* Y5RhSi3 (P63/mcm): r²SCAN density 4.97 g/cm^3, energy relative to the most stable decomposition products 145 meV/atom, cohesive energy (E_coh) 5.17 eV per atom, density of states at the Fermi level 0.27 per eV per atom
* CsTmZnTe3 (Cmcm): r²SCAN density 5.73 g/cm^3, energy relative to the most stable decomposition products -26 meV/atom [experimental value: density 5.955 g/cm³ (orthorhombic, 153 K, calculated from X-ray cell)]
* La2CAs (I-42d): r²SCAN density 6.50 g/cm^3, energy relative to the most stable decomposition products 20 meV/atom, cohesive energy (E_coh) 5.63 eV per atom, density of states at the Fermi level 0.25 per eV per atom
* divanadium pentoxide (I213): r²SCAN density 1.48 g/cm^3, energy relative to the most stable decomposition products 63 meV/atom, cohesive energy (E_coh) 5.77 eV per atom [experimental value: V2O5 (Pmmn): cohesive energy 5.68 eV per atom (atomization enthalpy at 298 K, from measured heats, thermochemical cycle); V2O5 (shcherbinaite, Pmmn): density 3.36 g/cm³ (synthetic)]